Computed values

WMo₃S₃Se₅ [P3m1], biaxially strained by -3.6% in the (0001) plane by PBEsol (remark: doubtful: the gap is so narrow that the bands may be inverted) => m_h* (harmonic average over directions) 1.603 m_e
Ba₃SrMo₄O₁₆ [P1], biaxially strained by +0.75% in the (010) plane by PBEsol => m_h* (harmonic average over directions) 3.085 m_e, strain energy E_s 0.584 meV per atom, average in-plane normal stress (+ tensile, − compressive) 0.815 GPa
hafnium titanate [P4/nbm], biaxially strained by -2.4% in the (001) plane by PBEsol (remark: doubtful) => m_h* (harmonic average over directions) 3.196 m_e, strain energy E_s 18.32 meV per atom
barium calcium tungsten oxide [I4/m], biaxially strained by +2.4% in the (110) plane by GLLB-SC (remark: doubtful) => m_h* (harmonic average over directions) 6.187 m_e